First-principles data

Calculations on CsTlVF2Br4 (I-4m2) with hybrid DFT (HSE06) yield a density of 4.321 g cm⁻³, an avg. NN distance r_NN of 2.518 angstrom, a lattice parameter a of 7.701 angstrom, a lattice parameter c of 9.665 angstrom and a mean bond length between the Tl site and its 12 nearest neighbours of 3.733 angstrom.